Calculated properties

Q: What does r2SCAN+rVV10 give for an I atom (bonded to Si, and to Hf of the surface) of intact adsorbed SiI4 on surface-hydroxylated m-HfO2(-111) (2.3 OH_t and 2.3 OH_br per nm²) (surface coverage 0.76 nm⁻²) (remark: partly dissociated, with a bond stretched by over 18%; at best metastable, as a reacted form is lower)?
A: The bond length I-Si is 2.61 Å, the bond length I-Hf (to the surface) is 3.23 Å and the height above the adsorbate-free surface's top heavy atom is 1.3 Å.